Compound  Symmetry  Functional  Volume [Å³ per atom]
SrCa2Te3  Immm  DFT-PBEsol  33
tetragonal Bi3Hg4K  P4/mmm  WC  31
orthorhombic LaSeO  Cmce  DFT-PBEsol  20
monoclinic Ga3AlBa2Se8  Pm  DFT-r2SCAN  29
orthorhombic K2SiAsP  Ima2  DFT-r2SCAN  28
SnSi4Ge4C  P1  DFT-HSE06  20
RhAu2Zn3  P4/mmm  PET-OMAD-S (machine-learned potential)  15
tetragonal Al2Ni8NbTa  P-4m2  DFT-HSE06  12
Ta2W6NbMo  Amm2  PET-MAD-S 1.6 (machine-learned potential)  16
TiTa2Mo6  P-31m  DFT-r2SCAN  16
LaZnIn  C2/m  DFT-PBEsol  24
trigonal Ti2HfSiC4  P3m1  DFT-HSE06  13